First-principles data

ZrO2 (space group P42/nmc), Nb substituting for Zr, 1 in 8 / vdW-DF-cx / net spin magnetic moment per cell 1 μB / largest single-site spin moment (m_max) 0.720 μB